DFT results

Mg2InSbN4 [I-42m], (110) surface / r²SCAN (remark: may be polar) / surface formation energy 1.96 J/m2
K2Li2Ba4Ag4Po3Te9 [Pmm2] / r²SCAN / volume per atom 32.1 Å³/atom
calcium tin telluride (CaSn<sub>4</sub>Te<sub>5</sub>) [I4/m], temperature: 600, bands: hse06, carriers: electrons, doping: 19 / AMSET without the carriers' screening of phonons (r²SCAN's bands fitted to HSE06's, with spin-orbit coupling) / fraction of electron scattering due to polar phonons in the pure crystal at 600 K 88 % / Fröhlich scattering rate for electrons in the pristine material at 600 K 80.2 per ps / AMSET thermopower at n = 10¹⁹ cm⁻³ and T = 600 K -372 μV/K
(001) Cd<sub>3</sub>Li<sub>2</sub>GeTe<sub>3</sub>SeS<sub>2</sub> surface [P1] / r²SCAN+rVV10 / surface formation energy 0.41 J/m2
intermetallic Cu<sub>3</sub>Zn [I4/mmm] / r²SCAN / current spin polarisation (positive for majority spin) 0.00 % / ω<sub>p</sub>,min over all directions 9.28 eV / largest principal plasma frequency 9.64 eV / resistivity scaling figure of merit ρ<sub>0</sub> × λ 6.8 10⁻¹⁶ Ω m² / ρ<sub>0λ</sub> along the optimal transport axis 6.5 10⁻¹⁶ Ω m² / ρλ figure of merit along the least favorable axis 6.9 10⁻¹⁶ Ω m²
NiGe<sub>3</sub>P<sub>4</sub> [I-42m] / r²SCAN / density 4.41 g/cm^3 / decomposition energy ΔE<sub>d</sub> (compound minus competing phases) 7 meV per atom / cohesive energy E<sub>c</sub> 3.90 eV atom⁻¹ / Fermi-level density of states 0.01 per eV per atom
titanium tungsten oxide (Ti<sub>3</sub>WO<sub>8</sub>) [P2/m] / r²SCAN+U / magnetic energy difference ΔE = E<sub>other</sub> − E<sub>FM</sub> (lowest-energy other order) -130 meV per magnetic atom
sodium lead lanthanum selenide (NaPb<sub>2</sub>LaSe<sub>4</sub>) [Imma], temperature: 600, bands: hse06, carriers: holes, doping: 19 / phonons at Γ and the response to a field (r²SCAN) / static dielectric constant used in AMSET 48.2 / effective polar-mode energy E<sub>po</sub> 20 meV